Calculated properties

When YTiN2 in R-3m is calculated with r²SCAN, the elastic stiffness C11 is 401 GPa, the elastic stiffness C12 is 115 GPa, the elastic stiffness C13 is 127 GPa, the elastic stiffness C33 is 458 GPa, the elastic stiffness C44 is 171 GPa and the elastic stiffness C14 is 0.2 GPa.